First-principles data

Co2Fe2NiPd3 in P2/m, no. 10, biaxial ε∥ = -0.8%, (001) plane
functional: PW91
mean atomic volume: 12.9 Å³/atom